Computed values

amorphous InGaZnO4, O atom (bonded to 1 Ga and 2 Zn; 3.73 Å from the defect) at interstitial H (charge +1; as a hydroxyl; nearest metals Ga at 2.4 Å, Zn at 2.6 Å, Ga at 2.6 Å, Ga at 3.1 Å and Zn at 3.1 Å) / DFT-r2SCAN (remark: not checked against measurements; a learned potential made the glass; without the cell's charged background, about 0.2 eV higher per unit of positive charge; with the core hole its sign may differ) / initial-state O 1s binding-energy shift (relative to its element's mean in the defect-free film): -0.22 eV / initial-state O 1s binding-energy shift (relative to the same atom without the defect): -0.04 eV
a-InGaO (In:Ga = 2:1), O atom (bonded to 3 In and 1 Ga; 3.87 Å from the defect) at an O vacancy (charge 0; the missing O was bonded to 4 In; nearest metals In at 1.9 Å, In at 2.1 Å, In at 2.2 Å, In at 2.6 Å and In at 3.6 Å) / DFT-r2SCAN (remark: not checked against measurements; a learned potential made the glass; it may ionize in a larger cell; with the core hole its sign may differ) / initial-state O 1s binding-energy shift (relative to its element's mean in the defect-free film): 0.61 eV / initial-state O 1s binding-energy shift (relative to the same atom without the defect): 0.04 eV
amorphous In-Ga-Zn-O (In:Ga:Zn = 4:2:3), O atom (bonded to 1 In, 1 Ga and 1 Zn; 2.75 Å from the defect) at interstitial H (charge -1; as H on metal; nearest metals Zn at 1.6 Å, Zn at 2.0 Å, Ga at 2.5 Å, In at 3.2 Å and In at 3.2 Å) / DFT-r2SCAN (remark: not checked against measurements; a learned potential made the glass; usually not the lowest form at this charge; without the cell's charged background, about 0.2 eV higher per unit of positive charge; with the core hole its sign may differ) / initial-state O 1s binding-energy shift (relative to its element's mean in the defect-free film): -0.28 eV / initial-state O 1s binding-energy shift (relative to the same atom without the defect): -0.25 eV